First-principles data

formula, symmetry, case, theory, remark, result
gaseous Hf(OEt)3, -, name: triethoxohafnium, ωB97M-V without VV10//ωB97X-D3(BJ), -, total dipole moment 0.42 D
amorphous indium gallium zinc oxide with an atomic ratio of In:Ga:Zn = 1:2:1, -, hydroxyl's H at interstitial H (charge +1), LAK on r²SCAN geometries, "such values missed their lab check, which had only other elements; a learned potential made the glass; some sites include a lasting rearrangement of the glass", "²H quadrupole coupling e²qQ/h (C_Q), average magnitude over 15 sites 0.254 MHz; smallest absolute ²H quadrupole coupling constant C_Q among 15 sites 0.180 MHz; highest absolute value of C_Q(²H) across 15 sites 0.311 MHz; 1σ scatter of absolute ²H C_Q values over 15 sites 0.038 MHz"
cobalt disilicide, "Fm-3m, cubic", "Si(i) center, non-split, open-site interstitial, lowest E_f of those found", r²SCAN + dilute-defect thermodynamics with r²SCAN vibrations, not checked against measurements; the vibrations may not be converged with the k-points, "log10 of the equilibrium defect concentration per lattice site at 400 °C in the stoichiometric crystal -20.1; log10 of the equilibrium defect site fraction (per lattice site) at 400 °C, 0.2 at.% Co excess -22.1; log10 of the equilibrium defect site fraction (per lattice site) at 400 °C, 0.2 at.% Si excess -18.8"
Si–H bond cleavage by H2O in the Si(GeH3)2(OH)–H cluster model of SiGe in aqueous solution, -, "associative mechanism, in pure water, 3 extra water molecules treated explicitly", ωB97M-V/SMD//B3LYP-D4, this method missed its lab check, "overall free-energy barrier ΔG‡ (25 °C, largest climb from the reactants or any earlier minimum) 103.0 kJ/mol; log10(k_Eyring/s⁻¹) per bond at 25 °C in pure water -5.3"
amorphous In-Ga-Zn oxide (In:Ga:Zn = 4:2:3), -, "Zn atom (bonded to 4 O; 3.92 Å from the defect) at an O vacancy holding two H (charge +2; as one H on metal and a hydroxyl; the missing O was bonded to 4 In; nearest metals In at 2.1 Å, In at 2.3 Å, In at 2.6 Å, In at 2.6 Å and In at 3.3 Å)", LAK on r²SCAN geometries, such values missed their lab check; a learned potential made the glass, ⁶⁷Zn quadrupole coupling constant (C_Q) 17.2 MHz
gaseous WCp(NO), -, name: (cyclopentadienyl)(nitrosyl)tungsten, ωB97M-V//ωB97X-D3(BJ), not checked against measurements; a ground state's spin is unsure; spin-contaminated, vertical IE 6.68 eV; adiabatic ionization potential 6.54 eV; vertical first electron affinity 1.21 eV; adiabatic electron affinity EA_ad 1.39 eV
(101)-oriented alpha-cristobalite SiO2 with 4.9 Q3 Si-OH surface sites per nm², -, "band of the bend of OH bonded to Si (the lower in wavenumber of 2 such; one mode per cell) at the reacting site before the step Mo(CO)6 → Mo(CO)5* + CO, cell covering 1.6 square nanometres", PBEsol, "not checked against measurements; rough, from few k-points", "I_IR per cell (in-plane, x + y) 48 km/mol"
"HfCl4 adsorbed on Si(110), with one H on each top Si atom", -, "coverage 0.80 per nm², intact", r²SCAN+rVV10, -, "sum of the net atomic Bader charges over the adsorbate -0.02 e; adsorption-induced change in vacuum level, ΔE_vac 0.09 eV"
corundum (alumina), -, "Mg(Al)-Vac(O), net charge -1 e", r2SCAN, the vacancy's electrons may be shared out unevenly, "Bader effective charge of an individual O atom at a distance of 2.7 Å from the defect center -1.71 e; O Bader charge (mean of 2 atoms, 2.9 Å from defect centre) -1.69 e; O Bader charge (mean of 2 atoms, 3.0 Å from defect centre) -1.67 e; Bader effective charge of an individual Al atom at a distance of 3.1 Å from the defect center 2.51 e; Bader effective charge of an individual Al atom at a distance of 3.2 Å from the defect center 2.51 e; Bader effective charge of an individual O atom at a distance of 3.3 Å from the defect center -1.70 e"
bare Co(0001), -, "surface Co atom (bonded to 9 Co, and to Cl of the adsorbate; 0.1 Å above the adsorbate-free surface's top heavy atom; one of 6 alike) beside reacted Cl2 (split into 2 × Cl (on Co)), coverage 1.19 per nm²", r²SCAN+rVV10, other products may be lower, smallest bonded Co–Co distance 2.43 Å; Co-Co bond length (max) 2.50 Å; distance from surface Co to the bonded Cl atom of the adsorbate 2.33 Å
amorphous HfO2 with 6.7 OH/nm², -, "reaction O-H* + Hf(OtBu)4 → O-Hf(OtBu)3* + tBuOH (Hf(OtBu)4 = tetrakis(tert-butoxo)hafnium) at a full inhibitor layer of aniline (bound by aniline + OH* → C6H6N* + H2O; 4.2 per nm²), less one molecule per cell,, supercell area 1.19 nm², p_gas = 10 Pa", transition-state theory on r²SCAN+rVV10, "not checked against measurements; a surface atom is drawn up, over an unknown barrier; an unconfirmed saddle; crowded by its periodic images; one patch of a glass that a learned potential made; with estimated vibrations", "Arrhenius activation energy of the reaction from the adsorbed state at 250 °C 1.50 eV; log10 of the pre-exponential factor for the reaction from the adsorbed state in s⁻¹ at 250 °C 10.9; log10 of the surface reaction rate constant relative to the adsorbed state, k in s⁻¹, T = 250 °C -3.5"
interstitial H near the Si3N4/GaN interfaces on both polar faces, -, "5.4 Å into the GaN from interface 2, the N face, (000-1), of GaN against Si3N4, bonded to 1 Ga + 1 N at charge +1, bonded to 3 Ga at charge -1, Fermi level at the VBM of GaN, against H2 molecules", r2SCAN, one site in one model; not checked against measurements, defect formation energy in charge state +1 -0.06 eV; defect formation energy in charge state -1 4.20 eV
the gas-phase dissociative ionization e⁻ + AlMe(AsH3) → Al(AsH3) + CH3⁺ + 2 e⁻, -, -, r²SCAN-D4//ωB97X-D3(BJ), not checked against measurements, thermochemical threshold E_th(0 K) 12.73 eV
gas-phase dissociative electron attachment e⁻ + TiCl3(StBu) → TiCl3⁻ + StBu, -, -, ωB97M-V//ωB97X-D3(BJ), not checked against measurements; far from the other functionals, thermochemical threshold E_th(0 K) 0.32 eV
neutral Ge atom interacting with a neutral Tl atom in vacuum, -, "lowest-energy electronic solution found, vs. two non-interacting atoms", scalar-relativistic ωB97M-V, "not checked against measurements; lacks spin-orbit coupling, which matters here", interaction energy ΔE_int at 1.1 Å 136.4 eV; interaction energy ΔE_int at 1.2 Å 86.16 eV; interaction energy ΔE_int at 1.3 Å 54.93 eV; interaction energy ΔE_int at 1.4 Å 35.18 eV; interaction energy ΔE_int at 1.5 Å 22.49 eV; interaction energy ΔE_int at 1.6 Å 14.23 eV
W, Im-3m, -, RPBE on rescaled r²SCAN geometries, not checked against measurements, ballistic conductance per cross-sectional area of the bulk crystal for [110] transport at 300 K 0.819 ×10¹⁵ S/m²